When a 2D sheet of cadmium dichloride (R$\bar{3}$m, rhombohedral) (1 monolayer) is calculated with rev-vdW-DF2, the electron affinity is 4.3 eV.
We ran PBE+D4 on a 2D sheet of silicon(IV) sulfide and found that its electron affinity is 3.9 eV.
When the (100) surface of BaFe2P2O8 (P-1) (12.1 Å film) is calculated with r²SCAN, the electron affinity is 4.1 eV.
When a sheet of Hf3TiS8 is calculated with SCAN, the electron affinity is 5.5 eV.
We ran r²SCAN+D3(BJ) on the (001) face of BaS$_3$Se (P2$_1$/m, monoclinic) (13.6 Å thick film) and found that its electron affinity is 3.8 eV.
We ran HSE06@PBE on a 2D sheet of Bi$_2$SSb$_2$Se$_4$Te (Pm, monoclinic) (2 ML) (remark: doubtful) and found that its electron affinity is 5.1 eV.
When the (11$\bar{2}$0) face of BrKO$_3$ (R3m, rhombohedral) (9.1 Å thick film) is calculated with PBE, the electron affinity is 2.3 eV.
When a thin film exposing the (110) face of aluminum monophosphide (~8 Å thick, outermost P replaced by Sb) is calculated with revPBE, the electron affinity is 4.1 eV.
When a sheet of Sb4S3Te3 (Cm) (1 layer) is calculated with rev-vdW-DF2 (remark: doubtful), the electron affinity is 5.1 eV.
We ran LDA on a sheet of HfZrO3Te (Pmm2) (1 layer) (remark: doubtful) and found that its electron affinity is 4.2 eV.
When the (11$\bar{2}$0) face of CuPt-ordered Ga$_{0.5}$Al$_{0.5}$As (6.0 Å thick film) is calculated with LDA, the electron affinity is 5.2 eV.
We ran PBEsol on the (11$\bar{2}$0) face of Al$_2$NP (P3m1, trigonal) (3.5 Å thick film) and found that its electron affinity is 3.2 eV.
When a 2D sheet of tetradymite (Bi$_2$STe$_2$) (2 ML) is calculated with HSE06, the electron affinity is 4.5 eV.
When the (010) face of marcasite-type iron diphosphide (14.1 Å thick film) is calculated with PBE (remark: doubtful), the electron affinity is 5.1 eV.
When the (010) surface of Na3AlGeSe (Ima2) (13.8 Å film) is calculated with PBEsol+D3(BJ), the electron affinity is 1.6 eV.
We ran r²SCAN on the (100) face of ordered Sn$_{0.5}$Ge$_{0.5}$O$_2$ (P$\bar{4}$2$_1$m, tetragonal) (6.9 Å thick film) and found that its electron affinity is 6.1 eV.